Formula & Space group & System & Theory & Remark & Substitution energy [eV] \\
\hline
K$_{2}$LiSb & No. 63 & Co$_\text{Li}$ center, 1 in 8 & r²SCAN & - & 1.55 \\
CaCuPtGe$_{2}$ & No. 119 & Sr$_\text{Ca}$ center, 1 in 5 & r²SCAN & - & 0.06 \\
LiN$_{3}$ & No. 166 & O$_\text{N}$ center (1-fold site), 1 in 24 & rSCAN & doubtful: it includes the strain energy of another functional's geometry & 0.96 \\
MgAl2O4 & Cmcm & Bi substituting for Mg, 1 in 10 & SevenNet-0 (machine-learned potential) & - & 6.96 \\
BaNb$_{4}$O$_{6}$ & No. 123 & Ca$_\text{Ba}$ center, 1 in 4 & HSE06 & doubtful: it includes the strain energy of another functional's geometry & 0.88 \\
Cd2Zn3SSe4 & R3m & In substituting for Cd (next to 3 S and 1 Se), 1 in 8 & PET-OMAD-S+D3(BJ) (machine-learned potential) & - & 0.43 \\
TiAl$_{2}$ & No. 194 & Mn$_\text{Ti}$ center, 1 in 12 & PET-OMat-S (machine-learned potential) & - & 1.63 \\
NiHfP$_{2}$ & No. 129 & Co$_\text{Ni}$ center, 1 in 8 & LDA & doubtful: it includes the strain energy of another functional's geometry & 0.19 \\
ZnGa$_{2}$SnN$_{4}$ & No. 25 & Pb$_\text{Sn}$ center, 1 in 4 & r²SCAN & - & 1.92 \\
AgCuSb & No. 129 & Si$_\text{Sb}$ center, 1 in 8 & HSE06 & doubtful: it includes the strain energy of another functional's geometry & 0.81 \\
LaPd4Ag2 & I4/mmm & In substituting for Ag, 1 in 8 & HSE06 & - & -1.44 \\
Ta$_{2}$V$_{3}$Rh & No. 194 & Hf$_\text{Ta}$ center, 1 in 12 & HSE06 & - & 0.00 \\
rhombohedral Al4C3 & R-3m, No. 166 & bismuth substituting for aluminum (site 1 of 2), sublattice concentration 1/28 & SOGGA & - & 6.22 \\
In$_{5}$Ga$_{2}$AsSb$_{6}$ & No. 8 & Al$_\text{Ga}$ center (next to 1 As and 3 Sb), 1 in 6 & HSE06 & doubtful: it includes the strain energy of another functional's geometry & -0.14 \\
HfRh$_{3}$Ge$_{2}$ & No. 194 & Nb$_\text{Hf}$ center, 1 in 6 & PBEsol & - & 1.38 \\
Ti$_{2}$WC$_{2}$ & No. 160 & Hf$_\text{Ti}$ center (3-fold site), 1 in 14 & HSE06 & - & 0.42 \\
Sc$_{2}$Ir$_{2}$O$_{7}$ & No. 227 & vanadium incorporated on the Ir sublattice, 1 in 8 & HSE06 & doubtful: the cells may be in different spin or electronic states, so their differences needn't come from the stated change & -7.48 \\
Ti$_{5}$In$_{11}$ & No. 99 & Ge$_\text{In}$ center (site 6 of 7), 1 in 22 & PBEsol & - & -0.12 \\
TaMoN & No. 129 & Na$_\text{Ta}$ center, 1 in 8 & r²SCAN & - & 1.71 \\
ordered PtSSe$_{0.5}$Te$_{0.5}$ & No. 8 & Cr$_\text{Pt}$ center (next to 1 S, 2 Se and 3 Te), 1 in 12 & LDA & doubtful: it includes the strain energy of another functional's geometry & 0.12 \\
RaAgSF & No. 129 & Cd$_\text{Ag}$ center, 1 in 8 & optB88-vdW & doubtful: it includes the strain energy of another functional's geometry & 0.52 \\
InVO$_{4}$-I & - & Ge$_\text{In}$ center (site 2 of 2), 1 in 4 & r²SCAN & - & 2.10 \\
hexagonal Ge2Bi2Te5 & P-3m1 & As substituting for Te (next to 3 Bi and 3 Ge), 1 in 20 & rev-vdW-DF2 & doubtful & 0.75 \\
B20 NiSi & - & Hf$_\text{Ni}$ center, 1 in 16 & PBEsol & - & 0.76 \\